Computed values

Crystal & Symmetry & System & Functional & Remark & Calculated band gap [eV] & observed \\
\hline
Ga4N3P & Imm2 & - & PBEsol+D3(BJ) & - & 0.3 & - \\
ScGe2SbSe5 & P3m1 & - & DFT-LDA & - & 0.6 & - \\
Se & P3121 & - & revPBE+D3(BJ) & - & 0.3 & band gap 1.8 eV (298 K) \\
NaHF2 (sodium bifluoride) & R-3m & - & HSE06@PBE & - & 9.1 & - \\
Heusler AuCuZn2 & - & - & PBE+SOC & - & 0.0 & - \\
In3Ga2P3As2 & R3m & P = 3 GPa & DFT (PBE) & doubtful: the gap is so narrow that the bands may be crossed or inverted & 0.1 & - \\
H4NF & P63mc & shear strain of +6.75% between the [1-100] and [0001] directions & GW (G0W0 from PBE) & - & 9.5 & - \\
Sc2InAlN4 & I-4m2 & - & PBE0 & - & 3.3 & - \\
TaWO5 & Pmma & - & HSE06 hybrid DFT & - & 0.0 & - \\
PdP2 & C2/c & - & DFT (PBE) & - & 0.3 & band gap 0.65 eV \\
purple plague (AuAl2) & Fm-3m & +0.5% uniaxial deformation along [111] & LDA (VWN) & - & 0.0 & unstrained AuAl2 (Fm-3m): band gap 0 eV (a metal, no gap) \\
HfMoSeTe3 & P3m1 & fixed TiMoSeTe3 cell & rev-vdW-DF2 & - & 0.0 & - \\
InSe (indium monoselenide) & - & 2D form, biaxial strain ε∥ = +1% & HSE06@PBE & - & 2.4 & - \\
In2AlAs3 & Pm & +2.4% uniaxial strain along [100] & DFT (PBEsol) & doubtful: the gap is so narrow that the bands may be crossed or inverted & 0.1 & - \\
SnCl4 (tin tetrachloride) & P2/c & biaxial ε∥ = +1.6%, (001) plane & r²SCAN+rVV10 & - & 2.9 & - \\
Au2P3 & C2/m & +4.5% strain along [001], no Poisson relaxation & mBJ & - & 0.2 & - \\